clean (110) surface of tungsten, surface W atom (bonded to H and 10 W, and to N of the adsorbate; 0.2 Å above the adsorbate-free surface's top heavy atom) beside reacted Ti(NMe2)4 (split into C8H23N4Ti (on W) and H (on W)), areal coverage of 0.88 per square nanometer / r2SCAN on r2SCAN+rVV10 geometries (remark: other products may be lower) / Bader charge of W (ground state): 0.34 e / Bader charge of W (with the core hole, counting its charge): -0.24 e